DFT (r2SCAN) gives Si4CSn3 (space group Cm, monoclinic) (at 1 GPa) a lattice parameter along the a axis of 12.81 Å, a cell length b of 3.918 Å, a unit-cell parameter c of 6.938 Å, a theoretical density of 4.640 g/cm³, a mean nearest-neighbour distance of 2.239 Å and a min. C–1NN distance of 1.900 Å.